DFT results

compound	space group	theory	remark	formation energy per atom [eV/atom]
Y2PdSn3	Cm	r2SCAN+SOC	-	-0.74
cubic CsPN<sub>2</sub>	Fd-3m	BLYP	doubtful: it includes the strain energy of another functional's geometry	-0.24
HfAuCoZn	F-43m	SCAN	not the ground state	-0.49
orthorhombic Al<sub>2</sub>CuCo	Imm2	HSE	-	-0.19